First-principles data

r²SCAN on HSE06 geometries gives a pair made of a cadmium-for-gallium substitution and a germanium-for-gallium substitution (CdGa–GeGa) in wurtzite gallium nitride (space group P6_3mc) (+1 charge state, S = 1/2, symmetry close to C1) a total spin population on the Cd atoms of 0.04 electrons, a total spin population on the Ga atoms of -0.03 electrons, a total spin population on the Ge atoms of 0.00 electrons and a total spin population on the N atoms of 1.00 electrons.